Computed values

(11-20)-oriented PbVAsO6 surface [P312, No. 149], 10.0 Å film
functional: hybrid DFT (HSE06)
calculated smallest valence-to-conduction band gap at the same k-point: 2.933 eV